First-principles data

| compound | symmetry | theory | formation energy [eV atom⁻¹] |
|---|---|---|---|
| As4Mn6Sr | P-6m2 | DFT-r2SCAN | -0.50 |
| Ba2LaCu2CoO7 | Pmmm | r2SCAN+U | -2.14 |
| AlCd2LiTe4 | I-4 | r2SCAN+rVV10 | -0.67 |
| C14H15BrN2O | P21 | r2SCAN+rVV10 | -0.02 |